Computed values

formula; space group; case; method; calculated band gap [eV]
SnGe3Se3Te; Pm; -2.4% biaxial strain in the (001) plane; LC-ωPBE; 4.02
NbRuFe4; F-43m; -; WC; 0.00